First-principles data

Task: estimate the PBEsol result for amorphous solid Ti45Al30O25 (melt-quench model) (remark: a learned potential made the glass).
Answer: DOS(EF) 0.65 states/(eV atom)

Q: What does RPBE on rescaled r2SCAN geometries give for a freestanding 1.17 nm (001) film of moly disilicide (MoSi2) [I4/mmm] (9 atomic layers thick, terminated on each side by Si 1.29 Å above the next Mo plane before relaxation, ordered top-side N adsorption at 9.7×10¹⁴ atoms/cm²)?
A: The density of states at the Fermi energy per conductor atom is 0.388 states/(eV atom).

Task: estimate the PBEsol result for amorphous solid Ti60N15O25 (melt-quench model) (remark: a learned potential made the glass).
Answer: DOS(EF) 0.64 states/(eV atom)

Task: estimate the PBEsol result for amorphous solid Ti30Si45O25 (melt-quench model) (remark: its elements have begun to separate, so it may depend on the cell's size; a learned potential made the glass).
Answer: DOS(EF) 0.44 states/(eV atom)

Task: estimate the r2SCAN on rescaled PBEsol geometries result for a freestanding 0.79 nm (0001) film of cobalt metal (Co) [P63/mmc] (thickness: 4 atomic layers, adsorbate: N (ordered, top side only), coverage: 9.6 atoms/nm²) (remark: a lower magnetic state may have been missed).
Answer: density of states at the Fermi energy per conductor atom 0.746 states/(eV atom)

Q: What does RPBE on rescaled r2SCAN geometries give for a freestanding 0.66 nm (110) film of Al3Os2 [I4/mmm] (number of atomic layers N = 3)?
A: The Fermi-level DOS per atom is 0.867 states/(eV atom).

Task: estimate the LDA on PBEsol geometries result for randomly distributed substitutional Hf on Rh sites in metallic rhodium (Rh) [Fm-3m] (c = 12.0/100 per lattice site).
Answer: Fermi-level DOS per atom 1.1 states/(eV atom)

Task: estimate the LDA on PBEsol geometries result for randomly distributed substitutional Mg on Al sites in AlIr [Pm-3m] (24% of Al sites, equivalent to 11.8 per 100 total lattice sites).
Answer: Fermi-level DOS per atom 0.13 states/(eV atom)

Task: estimate the LDA on PBEsol geometries result for randomly distributed substitutional F on Mo sites in molybdenum (Mo) [Im-3m] (c = 12.0/100 per lattice site) (remark: the lattice partly rebuilt itself on relaxing).
Answer: Fermi-level DOS per atom 0.65 states/(eV atom)

Q: What does LDA on PBEsol geometries give for randomly distributed substitutional Ta on Sc sites in scandium trialuminide (Al3Sc) [Pm-3m] (48% of Sc sites, equivalent to 12.0 per 100 total lattice sites)?
A: The Fermi-level DOS per atom is 0.45 states/(eV atom).

Q: What does r2SCAN give for a free-standing 0.84 nm thick (100) film of PdSi [Pnma] (12 atomic layers, both faces Si-terminated and cut 0.97 Å above the next Pd layer)?
A: The Fermi-level DOS per atom is 0.238 states/(eV atom).

Q: What does PBEsol on rescaled r2SCAN geometries give for a freestanding 1.24 nm (010) film of titanium disilicide (TiSi2) [Fddd] (ordered hydrogen adatoms on the upper surface at 4.9 per nm², 18 atomic planes, both surfaces ending in silicon and cut 0.72 Å above the nearest underlying titanium plane, axes a, b, c in order of increasing length)?
A: The density of states at the Fermi energy per conductor atom is 0.474 states/(eV atom).